1. gaseous Ta(O)Me2⁻, singlet, anion of: dimethyloxotantalum: PBE0-D3(BJ)//ωB97X-D3(BJ) singlet–triplet electronic energy gap (ET − ES) 0.32 eV
2. gaseous Ir(CO)(CNMe)⁺, singlet, cation of: carbonyl(methyl isocyanide)iridium: B2GP-PLYP-D3(BJ)//ωB97X-D3(BJ) (remark: a ground state's spin is unsure; the ion may have a lower form) singlet–triplet electronic energy gap (ET − ES) 0.33 eV
3. gaseous Mo(NtBu)2Cl⁻, singlet, anion of: bis(tert-butylimido)chloromolybdenum: PBE0-D3(BJ)//ωB97X-D3(BJ) singlet–triplet electronic energy gap (ET − ES) 0.11 eV
4. gaseous RuOBr⁺, singlet, cation of: bromooxoruthenium: r2SCAN-D4//ωB97X-D3(BJ) (remark: a ground state's spin is unsure) singlet–triplet electronic energy gap (ET − ES) 0.06 eV, relative electronic energy of the quintet (singlet = 0) -0.07 eV